First-principles data

| Crystal | Space group | System | Functional | Remark | Result |
|---|---|---|---|---|---|
| an isolated pair of neutral Ba and Re atoms | - | lowest electronic state found, head-on collision, by centre-of-mass energy | scalar-relativistic MP2 | not checked against measurements; lacks spin-orbit coupling, which matters here | r_min at 1 eV 2.042 angstrom; r_min at 30 eV 1.525 angstrom; r_min at 100 eV 1.263 angstrom |
| gas-phase dissociation Ta(NtBu)(OH)2 → Ta(OH)2 + NtBu | - | - | r²SCAN-D4//ωB97X-D3(BJ) | not checked against measurements; a ground state's spin is unsure | dissociation energy at 0 K 5.73 eV |
| gaseous BiH3 | - | name: bismuth trihydride | ωB97M-V//ωB97X-D3(BJ) | the ion is at best metastable | Bi 6p component of the MO hosting the attached electron after geometry relaxation of the anion 48 %; H 1s component of the MO hosting the attached electron after geometry relaxation of the anion 37 %; added-electron orbital character not attributable to occupied free-atom shells (geometry-optimized anion) 12 %; r_rms of the extra electron's orbital in the relaxed anion 2.5 angstrom |
| gaseous Ge(NHMe)(NEtMe) | - | name: (ethylmethylamido)(methylamido)germanium | r²SCAN-D4//ωB97X-D3(BJ) | not checked against measurements | vertical ionization energy 7.52 eV; adiabatic ionization potential 7.24 eV |
| silicon (Si) | - | Re_Si defect, charge 0, spin 1/2, about D2d symmetry, nucleus: Si with 3 Si at 2.36 to 2.37 Å and 1 Re at 2.37 Å, 2.37 Å from the atom with the most spin, mean of 4 alike | HSE06 hybrid DFT | a mean over unlike nuclei or directions; the isotropic part lacks core polarization | A_iso(²⁹Si) 36.5 MHz; ²⁹Si anisotropic hyperfine parameter b (with A∥ = a + 2b) 1.29 MHz |
| monoclinic GaAl₇N₈ | Cm | Co_Ga defect, an ordered alloy | r2SCAN meta-GGA | - | distance between Co and its nearest neighbor N in the +2 charge state 1.81 angstrom; off-center displacement of Co (charge state +2) 0.01 angstrom; distance between Co and its nearest neighbor N in the 0 charge state 1.94 angstrom; off-center displacement of Co (charge state 0) 0.01 angstrom; distance between Co and its nearest neighbor N in the -1 charge state 2.01 angstrom; off-center displacement of Co (charge state -1) 0.02 angstrom |
| surface-hydroxylated α-Al₂O₃(0001) with bridge-bonded OH at an areal density of 15.3 nm⁻² | - | band of the Al-O stretch of OH bonded to two Al (one mode per cell) at the reacting site after the step O-H* + MoF6 → O-MoF5* + HF, 1.4 nm² cell | r²SCAN+rVV10 | the product may have lower forms; less sure, as it couples to atoms that were held | portion of the band attributable to the stated motion 48 % |
| bare Mo(110) slab | - | reaction SiH2(NEt2)2 → C8H21N2Si* + H* (by C-H scission; SiH2(NEt2)2 = bis(diethylamino)silane), 1.12 nm² cell | optB88-vdW//r²SCAN+rVV10 | not checked against measurements | final-state energy with products adsorbed, relative to reactants at infinite separation -3.54 eV |